DFT results

| Formula | Space group | Method | Formation energy [eV/atom] | experiment |
|---|---|---|---|---|
| hexagonal Hf2Te | P63/mmc | r2SCAN | -0.50 | - |
| monoclinic Lu2Ni5B4 | C2/m | r2SCAN | -0.53 | - |
| tetragonal CuZn2AlSe4 | I-42m | r2SCAN+rVV10 | -0.78 | - |
| orthorhombic HfFe2Si2 | Pbcm | r2SCAN | -0.54 | - |
| Li2CaZn4 | I4/mmm | r2SCAN | -0.23 | - |
| orthorhombic Hf3Co2Zn3 | Cmcm | r2SCAN | -0.19 | - |
| hexagonal Zr2PbC | P63/mmc | r2SCAN | -0.80 | - |
| tetragonal SrTa2Ir2 | I4/mmm | r2SCAN | -0.54 | - |
| orthorhombic Zr2ZnIn3 | Cmmm | r2SCAN | -0.40 | - |
| triclinic ordered In0.5Ga1.5O3 | P-1 | r2SCAN | -2.02 | - |
| monoclinic MgNiSi2 | P21/m | r2SCAN | -0.30 | - |
| FeGe | P4/mmm | r2SCAN | 0.27 | - |
| hexagonal Cu3Sn | P63/mmc | r2SCAN | 0.03 | Cu3Sn (phase not stated): formation enthalpy = -8 kcal/mol |
| cubic Ca3PI3 | I4132 | r2SCAN+rVV10 | -1.76 | - |
| tetragonal BaIn6Sn | P4/mmm | r2SCAN | -0.30 | - |
| monoclinic Ba2Ti6O11N2 | Cm | r2SCAN | -3.11 | - |
| hexagonal Ti2Se | P63/mmc | r2SCAN | -0.81 | - |
| rhombohedral LiSnS2 | R-3m | r2SCAN | -0.81 | - |
| ZB indium(III) arsenide | - | r2SCAN+rVV10 | -0.36 | formation enthalpy = -56.8 kJ/mol (298 K) |
| orthorhombic Sc6Co2Si | Immm | r2SCAN | -0.33 | - |
| tetragonal Ho5Ni2Sb | I4/mcm | r2SCAN | -0.60 | - |
| rock-salt SrO | Fm-3m | r2SCAN | -2.98 | formation enthalpy = -592 kJ/mol (298 K) |
| trigonal Sc9Al3O2 | P-3m1 | r2SCAN | -1.18 | - |
| tetragonal Nb4O5 | P42/nmc | r2SCAN | -2.41 | - |